Computed values

Within LAK, TaTi₂C₂Si (P6̄m2) (+1.6% uniaxial deformation along [112̄0], cell otherwise fixed) is found to have a density of states within about 0.4 eV of the Fermi level of 0.349 states/eV per atom.
Within r2SCAN, GaP (at the lattice parameters of AlP) is found to have a calculated smallest direct gap of 2.267 eV. Measurements on unstrained GaP (F-43m) find a smallest direct gap of 2.78 eV (298 K, at zone centre).
Sc₃Ga₃WO₁₂ (R3) (at the lattice parameters of In₃Ga₃WO₁₂) was studied in optB86b-vdW, where its hole mass (harmonic mean over directions) equals 2.683 m_e.
B2 CoAl (Pm3̄m) (+2% uniaxial deformation along [111], cell otherwise fixed) was studied in EAM (force field), where its lowest optical phonon at the zone centre (negative if imaginary) equals 332.4 cm⁻¹.